Calculated properties

1. Ta₂NbAsP₂(010) slab in Amm2, film thickness 5.0 Å: r²SCAN specific surface energy 2.42 J/m²